## Cs2BaPbF6 (#146)
r2SCAN results
E_f: -3.14 eV/atom